Simulation summary

Ni2CoWMoSi4 (Cm) by PET-OMat-S (machine-learned potential) -> bulk modulus B0 175 GPa
Zn4AuCa5 (P4/mmm) by PET-OMat-S (machine-learned potential) -> bulk modulus B0 34 GPa
Cu3ZnAu12 (Im-3m) by PET-OMat-S (machine-learned potential) -> bulk modulus B0 135 GPa
RhLiRbF6 (P312) by PBEsol -> bulk modulus B0 27 GPa
SnTa2Te6 (C2/m) by rVV10 -> bulk modulus B0 32 GPa
Al4SnInNi8Y2 (C2/m) by PET-OMat-S (machine-learned potential) -> bulk modulus B0 90 GPa
Ga2AgCuSe4 (I-4) by PET-MAD-S 1.6+D3(BJ) (machine-learned potential) -> bulk modulus B0 62 GPa
HfZrH4S4 (C2/m) by PET-OMAD-S+D3(BJ) (machine-learned potential) -> bulk modulus B0 18 GPa
SiGe3S8 (I-42m) by r2SCAN+D3(BJ) -> bulk modulus B0 35 GPa
ScHf2NiCu2Al3 (Amm2) by MACE-MPA-0 (machine-learned potential) -> bulk modulus B0 114 GPa
SnTa5 (Cmmm) by PBEsol -> bulk modulus B0 196 GPa
GaAlK2Se4 (C2) by PET-OMat-S+D3(BJ) (machine-learned potential) -> bulk modulus B0 19 GPa
Al4NiPtCu2 (P4/mmm) by MACE-MPA-0 (machine-learned potential) -> bulk modulus B0 157 GPa
AgW6 (R-3) by PBEsol -> bulk modulus B0 290 GPa
MnCo3Ga4 (P4/mmm) by PET-OMat-S (machine-learned potential) -> bulk modulus B0 148 GPa
PtY5Te4 (I4/mmm) by PET-OMat-S (machine-learned potential) -> bulk modulus B0 59 GPa
Cd5S2Te3 (Imm2) by Stillinger-Weber (force field) -> bulk modulus B0 49 GPa
Nb7C3N4 (P-6m2) by PBEsol -> bulk modulus B0 314 GPa
Sn4Sc3Si (P-6) by PET-OMAD-S (machine-learned potential) -> bulk modulus B0 65 GPa
Y4PoTe3 (Pm-3m) by PET-MAD-S 1.6 (machine-learned potential) -> bulk modulus B0 59 GPa
Ti7Ni6 (R-3m) by MEAM (force field) -> bulk modulus B0 136 GPa
PdSrO3 (Cmcm) by MACE-MPA-0 (machine-learned potential) -> bulk modulus B0 113 GPa
CuNaRbSb (P2_1/m) by r2SCAN -> bulk modulus B0 24 GPa
Zr6CN3 (C2) by PBEsol -> bulk modulus B0 187 GPa